First-principles data

Crystal, Symmetry, Functional, Longest distance from Sc to its first shell of neighbours [Å]
CoScSi, "Pnma, orthorhombic", DFT (PBEsol), 3.285